DFT results

We ran r²SCAN+D3(BJ) on antimony triiodide (P6$_{3}$) and found that its calculated minimum direct energy gap is 2.181 eV. Measurements on SbI3 (R-3) find a band gap of 2.2 eV.

We ran PET-OMAD-S+D3(BJ) (machine-learned potential) on NaLiNb$_{2}$O$_{6}$ (R3) (+2% uniaxial strain along [0001], other dimensions held) and found that its ΔE vs. the undeformed cell is 2.889 meV atom⁻¹ and its stress along the uniaxial loading direction (positive for tension) is 4.027 GPa.